First-principles data

## amorphous Si-Al-B-O-N (cation ratio Si:Al:B = 75:19:6, N/(N+O) = 0.12)
r2SCAN with HSE06's shift results
remark: a learned potential made the glass
calculated Tauc optical gap: 5.89 eV
refractive index (633 nm): 1.552

## amorphous As47S28Se25
r2SCAN with HSE06's shift results
remark: a learned potential made the glass
refractive index (1550 nm): 2.754

## amorphous SnInSiZnO$_x$ (Sn:In:Si:Zn = 55:19:18:8)
r2SCAN+rVV10 results
remark: a learned potential made the glass
mass density: 5.895 g cm⁻³
elastic modulus: 119 GPa
⟨CN_cation⟩: 5.45
average bond distance: 2.026 Å
energy of formation: -1.97 eV per atom

## amorphous Al-Zr-Sr-O-N (cation ratio Al:Zr:Sr = 76:15:9, N/(N+O) = 0.06)
r2SCAN results
remark: a learned potential made the glass
static relative permittivity ε$_r$: 11.0

## amorphous Si40N39B14O7 at 2.405 g/cm³
r2SCAN results
remark: a learned potential made the glass
static relative permittivity ε$_r$: 8.91

## amorphous Hf71La17Al12 oxide
r2SCAN+rVV10 results
remark: a learned potential made the glass
mass density: 8.292 g cm⁻³
elastic modulus: 134 GPa
⟨CN_cation⟩: 6.34
average bond distance: 2.171 Å
energy of formation: -3.70 eV per atom

## amorphous Si$_{0.419}$C$_{0.581}$:H (26 at.% H, density 2.373 g/cm³)
r2SCAN+rVV10 results
remark: a learned potential made the glass
elastic modulus: 194 GPa
average bond distance: 1.870 Å
energy of formation: 0.0788 eV per atom
hydrostatic stress (compression positive): -1.3 GPa

## amorphous SiC (atomic ratio Si:C = 95:5, density 2.326 g/cm³)
r2SCAN results
remark: a learned potential made the glass
static relative permittivity ε$_r$: 15.6

## amorphous Ga–Ge–Se (12 at.% Ga, 40 at.% Ge and 48 at.% Se)
HSE06 results
remark: a learned potential made the glass
calculated gap without tail states: 1.85 eV

## amorphous Ge–As–Se (25 at.% Ge, 14 at.% As and 61 at.% Se)
r2SCAN results
remark: a learned potential made the glass
static relative permittivity ε$_r$: 9.71

## amorphous AlSiBiO$_x$ (Al:Si:Bi = 67:18:15)
r2SCAN with HSE06's shift results
remark: a learned potential made the glass
calculated Tauc optical gap: 4.57 eV
refractive index (633 nm): 1.798

## amorphous LaHfZrO$_x$ (La:Hf:Zr = 39:33:28)
r2SCAN+rVV10 results
remark: a learned potential made the glass
mass density: 7.086 g cm⁻³
elastic modulus: 118 GPa
⟨CN_cation⟩: 6.62
average bond distance: 2.279 Å
energy of formation: -3.76 eV per atom

## amorphous Ge–Se (12 at.% Ge and 88 at.% Se)
r2SCAN results
remark: a learned potential made the glass
static relative permittivity ε$_r$: 7.64

## amorphous Si$_{0.873}$N$_{0.127}$:H (37 at.% H, density 2.264 g/cm³)
r2SCAN with HSE06's shift results
remark: a learned potential made the glass; this method failed a lab check: refractive index
refractive index (633 nm): 3.377

## amorphous hafnium tantalum aluminum oxide (Ta/(Hf+Ta+Al) = 0.1, Al/(Hf+Ta+Al) = 0.05)
r2SCAN results
remark: a learned potential made the glass
static relative permittivity ε$_r$: 17.7

## amorphous Co56Si19B15Cr10
r2SCAN results
remark: a learned potential made the glass
mass density: 7.277 g cm⁻³
average coordination number Z: 11.9
average bond distance: 2.438 Å
energy of formation: -0.0822 eV per atom

## amorphous Si14Ge5Se81
r2SCAN+rVV10 results
remark: a learned potential made the glass
mass density: 3.857 g cm⁻³
elastic modulus: 12.1 GPa
average coordination number Z: 2.38
average bond distance: 2.330 Å
energy of formation: -0.170 eV per atom

## amorphous GaSiO$_x$ (Ga:Si = 70:30)
r2SCAN results
remark: a learned potential made the glass
static relative permittivity ε$_r$: 8.38

## amorphous Ge31Te48Se21
r2SCAN with HSE06's shift results
remark: a learned potential made the glass; this method failed a lab check: Tauc gap, between like materials
calculated Tauc optical gap: 0.805 eV

## amorphous Ge–Sb–S (29 at.% Ge, 11 at.% Sb and 60 at.% S)
r2SCAN+rVV10 results
remark: a learned potential made the glass
mass density: 3.295 g cm⁻³
elastic modulus: 21.8 GPa
average coordination number Z: 2.66
average bond distance: 2.318 Å
energy of formation: -0.239 eV per atom

## amorphous (In$_{0.65}$Ga$_{0.35}$)$_2$O$_3$
r2SCAN+rVV10 results
remark: a learned potential made the glass
mass density: 6.398 g cm⁻³
elastic modulus: 109 GPa
⟨CN_cation⟩: 5.28
average bond distance: 2.078 Å
energy of formation: -1.86 eV per atom

## amorphous Y49Zr30Hf21 oxide
r2SCAN+rVV10 results
remark: a learned potential made the glass
mass density: 6.151 g cm⁻³
elastic modulus: 125 GPa
⟨CN_cation⟩: 6.35
average bond distance: 2.208 Å
energy of formation: -3.78 eV per atom

## amorphous SiBYO$_x$ (Si:B:Y = 70:15:15)
r2SCAN with HSE06's shift results
remark: a learned potential made the glass
calculated Tauc optical gap: 6.87 eV
refractive index (633 nm): 1.547

## amorphous As13Ge5Te56Se26
r2SCAN with HSE06's shift results
remark: a learned potential made the glass
refractive index (1550 nm): 4.245

## amorphous germanium silicon hafnium oxide (Ge$_{0.52}$Si$_{0.3}$Hf$_{0.18}$O$_2$)
r2SCAN results
remark: a learned potential made the glass
static relative permittivity ε$_r$: 5.72

## amorphous Si-O-N (N/(N+O) = 0.48)
r2SCAN results
remark: a learned potential made the glass
static relative permittivity ε$_r$: 6.42

## amorphous Ge–Se (14 at.% Ge and 86 at.% Se)
r2SCAN+rVV10 results
remark: a learned potential made the glass
mass density: 4.182 g cm⁻³
elastic modulus: 12.5 GPa
average coordination number Z: 2.28
average bond distance: 2.370 Å
energy of formation: -0.0363 eV per atom

## amorphous Ge–Sb–Te (7 at.% Ge, 40 at.% Sb and 53 at.% Te)
r2SCAN+rVV10 results
remark: a learned potential made the glass
mass density: 5.814 g cm⁻³
elastic modulus: 21.0 GPa
average coordination number Z: 2.76
average bond distance: 2.870 Å
energy of formation: 0.0193 eV per atom

## amorphous HfZrTaO$_x$ (Hf:Zr:Ta = 37:33:30)
r2SCAN+rVV10 results
remark: a learned potential made the glass
mass density: 7.598 g cm⁻³
elastic modulus: 120 GPa
⟨CN_cation⟩: 6.24
average bond distance: 2.075 Å
energy of formation: -3.47 eV per atom

## amorphous HfNbTiO$_x$ (Hf:Nb:Ti = 57:23:20)
r2SCAN with HSE06's shift results
remark: a learned potential made the glass
calculated Tauc optical gap: 4.18 eV
refractive index (633 nm): 2.178

## amorphous Sb25Se75
a learned potential results
mass density: 4.965 g cm⁻³
total atom concentration: 33.34 atoms/nm³

## amorphous Hf-Al-O-N (cation ratio Hf:Al = 76:24, N/(N+O) = 0.16)
r2SCAN+rVV10 results
remark: a learned potential made the glass
mass density: 8.522 g cm⁻³
elastic modulus: 153 GPa
⟨CN_cation⟩: 5.90
average bond distance: 2.065 Å
energy of formation: -3.26 eV per atom